At the MACE-MPA-0+D3(BJ) (machine-learned potential) level, LiReO<sub>4</sub> (I4<sub>1</sub>cd, no. 110) shows an E<sub>form</sub> of -2.03 eV/atom. As measured, LiReO4 (phase not stated) has a formation enthalpy of -253.4 kcal/mol, or -1.831 eV/atom (298 K).